First-principles data

1. cubic indium phosphide (#216), palladium on the indium site, net spin 2 μB at charge -1 and 1 μB at charge -2: DD-r2SCAN (remark: the spin is unsure; such values missed their lab check) E_abs for electron photoemission to the conduction band from q = -2 (vertical) 0.35 eV, Eem^vert (h⁺ capture, initial q = -2) 1.13 eV, E_abs for hole photoemission to the valence band from q = -1 (vertical) 1.46 eV
2. alpha-Al2O3 (R-3c), In on Al's site, net spin 0 μB at charge 0 and 1 μB at charge -1: DFT-r2SCAN (remark: one charge is never the lowest (negative U); such energies were too low in their lab check) E_abs for electron photoemission to the conduction band from q = -1 (vertical) 2.07 eV, Eem^vert (h⁺ capture, initial q = -1) 5.08 eV